First-principles data

With r2SCAN+rVV10, we obtain for La,Ta-codoped polar orthorhombic Hf0.5Zr0.5O2 (Pca2₁) with 12.5% La and 12.5% Ta on the cation sites (cell and ions relaxed to zero stress, single Hf12Zr12La4Ta4O64 SQS cell, single-domain state, 1 along the long axis, 3 along P measured from the fluorite phase) (remark: not checked against measurements; the polar phase is strongly distorted) a stiffness coefficient C11 of 183 GPa, a stiffness coefficient C22 of 342 GPa, a stiffness coefficient C33 of 335 GPa, a stiffness coefficient C23 of 126 GPa, a stiffness coefficient C13 of 63 GPa and a stiffness coefficient C12 of 82 GPa.

Calculations on polar orthorhombic (Pca21) ZrO2 with Y on 12.5% of the cation sites and compensating vacancies on 3.12% of the O sites, with the dopants clustered on neighbouring sites (stress-free, Zr28Y4O62 cell, single domain, axis 1 the long one and 3 along the polarization as counted from fluorite) with r2SCAN+rVV10 (remark: not checked against measurements; the polar phase is strongly distorted) yield a stiffness coefficient C11 of 336 GPa, a stiffness coefficient C22 of 394 GPa, a stiffness coefficient C33 of 393 GPa, a stiffness coefficient C23 of 138 GPa, a stiffness coefficient C13 of 112 GPa and a stiffness coefficient C12 of 137 GPa.

With r2SCAN+rVV10, we obtain for Pca2_1 HfO2:Al with 6.25% Al on the cation sublattice and 1.56% compensating plus 1.56% uncompensated V_O on the O sublattice (cell and ions relaxed to zero stress, single Hf30Al2O62 SQS cell, single-domain state, 1 along the long axis, 3 along P measured from the fluorite phase) (remark: not checked against measurements) a stiffness coefficient C11 of 350 GPa, a stiffness coefficient C22 of 397 GPa, a stiffness coefficient C33 of 396 GPa, a stiffness coefficient C23 of 132 GPa, a stiffness coefficient C13 of 102 GPa and a stiffness coefficient C12 of 138 GPa.

Calculations on polar o-Hf0.5Zr0.5O2 with 12.5% of the cations replaced by Sm and 3.12% of the O sites left vacant as compensation (cell and ions relaxed to zero stress, single Hf14Zr14Sm4O62 SQS cell, single-domain state, 1 along the long axis, 3 along P measured from the fluorite phase) with DFT (LDA) (remark: not checked against measurements; the polar phase is strongly distorted) yield a stiffness coefficient C11 of 360 GPa, a stiffness coefficient C22 of 422 GPa, a stiffness coefficient C33 of 389 GPa, a stiffness coefficient C23 of 153 GPa, a stiffness coefficient C13 of 110 GPa and a stiffness coefficient C12 of 144 GPa.